r2SCAN meta-GGA run on HfZr2Ir2PdAl3 in Amm2 finished: N(EF) with SOC = 0.44 per eV per atom
r2SCAN meta-GGA run on Ca2Pd3CuSn4 in P-4m2, tetragonal finished: N(EF) with SOC = 0.41 per eV per atom
r2SCAN meta-GGA run on CaHf2Pd3 in P4/mmm finished: N(EF) with SOC = 0.63 per eV per atom
r2SCAN meta-GGA run on Ta3VIr4 in P2/m finished: N(EF) with SOC = 0.63 per eV per atom, cohesive energy with SOC = 7.21 eV atom⁻¹
r2SCAN meta-GGA run on Zr2Nb4C3Sb3 in C2/c, monoclinic finished: N(EF) with SOC = 0.34 per eV per atom
r2SCAN meta-GGA run on Pu2Ni4GaSi3 in P-4m2, tetragonal finished: N(EF) with SOC = 0.89 per eV per atom
r2SCAN meta-GGA run on Bi2InO5 in Pnma, orthorhombic finished: N(EF) with SOC = 0.18 per eV per atom
r²SCAN+rVV10 run on CuInTiTe3 in P21/m, monoclinic finished: N(EF) with SOC = 0.12 per eV per atom
r2SCAN meta-GGA run on CaNi2Sn2 in I4/mmm, tetragonal finished: N(EF) with SOC = 0.60 per eV per atom
r2SCAN meta-GGA run on LaIrAs in P63/mmc, hexagonal finished: N(EF) with SOC = 0.90 per eV per atom
r2SCAN meta-GGA run on Ag12In3Sn in P4/mmm, tetragonal finished: N(EF) with SOC = 0.30 per eV per atom
r2SCAN meta-GGA run on RhSn in P63/mmc finished: N(EF) with SOC = 0.36 per eV per atom
r2SCAN meta-GGA run on Pd8Bi3Te in Cm finished: N(EF) with SOC = 0.52 per eV per atom
r2SCAN meta-GGA run on Ti3Ni2Ir2 in C2/m, monoclinic finished: N(EF) with SOC = 0.65 per eV per atom, cohesive energy with SOC = 5.76 eV atom⁻¹
r2SCAN meta-GGA run on BaRh2Sn in P63/mmc finished: N(EF) with SOC = 0.66 per eV per atom
r2SCAN meta-GGA run on Sc5RhPt2 in Pbam, orthorhombic finished: N(EF) with SOC = 0.69 per eV per atom, cohesive energy with SOC = 5.43 eV atom⁻¹
r2SCAN meta-GGA run on AuZn2 in Cmcm finished: N(EF) with SOC = 0.25 per eV per atom
r2SCAN meta-GGA run on IrPt2Al3 in P4/mmm, tetragonal finished: N(EF) with SOC = 0.32 per eV per atom, cohesive energy with SOC = 5.54 eV atom⁻¹
r2SCAN meta-GGA run on Au8GeSb2 in C2/m, monoclinic finished: N(EF) with SOC = 0.32 per eV per atom
r2SCAN meta-GGA run on Ca2Ir2Al in Immm, orthorhombic finished: N(EF) with SOC = 0.42 per eV per atom, cohesive energy with SOC = 4.77 eV atom⁻¹
r2SCAN meta-GGA run on PtAuGa4 in P4/mmm, tetragonal finished: N(EF) with SOC = 0.35 per eV per atom
r2SCAN meta-GGA run on TaRhCu2 in I-4m2, tetragonal finished: N(EF) with SOC = 0.49 per eV per atom, cohesive energy with SOC = 5.35 eV atom⁻¹
r2SCAN meta-GGA run on HfIr4Al3 in P4/mmm, tetragonal finished: N(EF) with SOC = 0.27 per eV per atom, cohesive energy with SOC = 6.30 eV atom⁻¹
r2SCAN meta-GGA run on ScHf2Ni4Si4 in Immm, orthorhombic finished: N(EF) with SOC = 0.57 per eV per atom, cohesive energy with SOC = 5.69 eV atom⁻¹